Calculated properties

baddeleyite (ZrO₂), La at the Zr position adjacent to Ti at the Zr position, charge 0, spin 1/2, about C1 symmetry, nucleus: Zr with 7 O at 2.01 to 2.35 Å, 2.16 Å from the atom with the most spin by DFT-HSE06 (remark: a lower, rearranged state exists) → e²qQ/h (⁹¹Zr) -24.6 MHz, asymmetry parameter η 0.36, spin density integrated over the atom's Voronoi cell -0.005 electrons, s-orbital spin population in the atom's PAW sphere -0.001 electrons, Nd↑ − Nd↓ in the atom's PAW sphere -0.004 electrons